DFT results

We ran PBE0-D3(BJ)//ωB97X-D3(BJ) on electron-impact ion-pair formation from gas-phase ZnCl(NH2) giving Zn(NH2)⁺ and Cl⁻ (remark: not checked against measurements) and found that its 0 K thermochemical threshold energy is 9.02 eV. When the gas-phase dissociative ionization e⁻ + SiCl2(py) → SiCl(py) + Cl⁺ + 2 e⁻ (py: pyridine) is calculated with PBE0-D3(BJ)//ωB97X-D3(BJ) (remark: not checked against measurements), the 0 K thermochemical threshold energy is 16.96 eV. When the gas-phase dissociative ionization e⁻ + nBuNH2 → nBu⁺ (rearranged) + NH2 + 2 e⁻ (parent molecule: butylamine) is calculated with PBE0-D3(BJ)//ωB97X-D3(BJ), the 0 K thermochemical threshold energy is 10.54 eV. We ran r²SCAN-D4//ωB97X-D3(BJ) on the gas-phase dissociative electron attachment e⁻ + SnMeCl → SnMe + Cl⁻ (remark: not checked against measurements) and found that its 0 K thermochemical threshold energy is 0.45 eV. When the dissociation of an isolated SOCl molecule into SCl and O⁻ upon capture of a free electron is calculated with ωB97M-V//ωB97X-D3(BJ) (remark: not checked against measurements), the 0 K thermochemical threshold energy is 3.30 eV. We ran B2GP-PLYP-D3(BJ)//ωB97X-D3(BJ) on electron-impact ion-pair formation from gas-phase Si2H5Cl giving SiH3SiHCl⁺ and H⁻ (parent molecule: chlorodisilane) (remark: not checked against measurements) and found that its 0 K thermochemical threshold energy is 10.49 eV. We ran PBE0-D3(BJ)//ωB97X-D3(BJ) on the dissociation of an isolated MoCl4Br molecule into MoCl4 and Br⁻ upon capture of a free electron (remark: not checked against measurements) and found that its 0 K thermochemical threshold energy is -1.97 eV. We ran r²SCAN-D4//ωB97X-D3(BJ) on the gas-phase dissociative electron attachment e⁻ + Ru(allyl)(cod) → Ru(allyl)⁻ + cod (cod: 1,5-cyclooctadiene) (remark: not checked against measurements; a ground state's spin is unsure; lacks the spin-orbit correction) and found that its 0 K thermochemical threshold energy is 2.90 eV. We ran B2GP-PLYP-D3(BJ)//ωB97X-D3(BJ) on the gas-phase dissociative ionization e⁻ + InMe(NHMe) → InMe + NHMe⁺ (rearranged) + 2 e⁻ (remark: not checked against measurements) and found that its 0 K thermochemical threshold energy is 7.25 eV. We ran CCSD(T)//ωB97X-D3(BJ) on the gas-phase ion-pair formation e⁻ + Hmmp → mmp⁺ (rearranged) + H⁻ + e⁻ (parent molecule: 1-methoxy-2-methyl-2-propanol, mmp: 1-methoxy-2-methyl-2-propoxyl radical) (remark: not checked against measurements) and found that its 0 K thermochemical threshold energy is 9.40 eV. We ran CCSD(T)//ωB97X-D3(BJ) on the gas-phase dissociative ionization e⁻ + GeFCl2 → GeFCl + Cl⁺ + 2 e⁻ (remark: not checked against measurements) and found that its 0 K thermochemical threshold energy is 14.65 eV. We ran B2GP-PLYP-D3(BJ)//ωB97X-D3(BJ) on the gas-phase dissociative ionization e⁻ + Fe(C4H6)(CO)3 → Fe(C4H6)(CO)2 + CO⁺ + 2 e⁻ (ligand: butadiene) (remark: not checked against measurements; the double hybrid and the other functionals disagree; a ground state's spin is unsure; spin-contaminated) and found that its 0 K thermochemical threshold energy is 17.46 eV. When the gas-phase dissociative electron attachment e⁻ + CH3CF=CH2 → CH2=CF + CH3⁻ (parent molecule: 2-fluoropropene) is calculated with CCSD(T)//ωB97X-D3(BJ) (remark: not checked against measurements), the 0 K thermochemical threshold energy is 4.46 eV. We ran PBE0-D3(BJ)//ωB97X-D3(BJ) on the reaction MoF2Cl(g) + e⁻ → MoF2⁻(g) + Cl(g) (remark: not checked against measurements; a ground state's spin is unsure) and found that its 0 K thermochemical threshold energy is 2.76 eV. When GeF(NH2)2⁺ formation from gas-phase GeF2(NH2)2 (e⁻ + GeF2(NH2)2 → GeF(NH2)2⁺ + F + 2e⁻) is calculated with r²SCAN-D4//ωB97X-D3(BJ) (remark: not checked against measurements), the 0 K thermochemical threshold energy is 12.66 eV. When the gas-phase electron-impact dissociative ionization RuHCl + e⁻ → Cl⁺ + RuH + 2e⁻ is calculated with PBE0-D3(BJ)//ωB97X-D3(BJ) (remark: not checked against measurements; a ground state's spin is unsure), the 0 K thermochemical threshold energy is 16.46 eV. When the dissociation of an isolated InF2 molecule into InF and F⁻ upon capture of a free electron is calculated with ωB97M-V//ωB97X-D3(BJ) (remark: not checked against measurements), the 0 K thermochemical threshold energy is -0.78 eV. When the gas-phase dissociative ionization e⁻ + BCl2(NMe2) → BCl(NMe2) + Cl⁺ + 2 e⁻ is calculated with B2GP-PLYP-D3(BJ)//ωB97X-D3(BJ) (remark: not checked against measurements), the 0 K thermochemical threshold energy is 17.96 eV. We ran CCSD(T)//ωB97X-D3(BJ) on the gas-phase dissociative electron attachment e⁻ + AlMe2(SiMe3) → AlMe(SiMe3)⁻ + CH3 (remark: not checked against measurements) and found that its 0 K thermochemical threshold energy is 2.24 eV. We ran ωB97M-V//ωB97X-D3(BJ) on the gas-phase dissociative electron attachment e⁻ + SnF2(NH2)2 → SnF(NH2)2 + F⁻ (remark: not checked against measurements) and found that its 0 K thermochemical threshold energy is 1.55 eV. When the dissociation of an isolated Si(CF3)F molecule into Si(CF3) and F⁻ upon capture of a free electron is calculated with CCSD(T)//ωB97X-D3(BJ) (remark: not checked against measurements), the 0 K thermochemical threshold energy is 2.91 eV. We ran r²SCAN-D4//ωB97X-D3(BJ) on the gas-phase dissociative electron attachment e⁻ + Si2H5(NiPr2) → SiH2(NiPr2) + SiH3⁻ (parent molecule: (diisopropylamino)disilane) (remark: not checked against measurements) and found that its 0 K thermochemical threshold energy is 1.61 eV. When the gas-phase dissociative electron attachment e⁻ + HfH(NMe2)3 → HfH(NMe2)2 + NMe2⁻ is calculated with r²SCAN-D4//ωB97X-D3(BJ) (remark: not checked against measurements), the 0 K thermochemical threshold energy is 3.63 eV. We ran PBE0-D3(BJ)//ωB97X-D3(BJ) on the gas-phase electron-impact dissociative ionization CrS3 + e⁻ → S⁺ + CrS2 + 2e⁻ (remark: not checked against measurements) and found that its 0 K thermochemical threshold energy is 13.39 eV.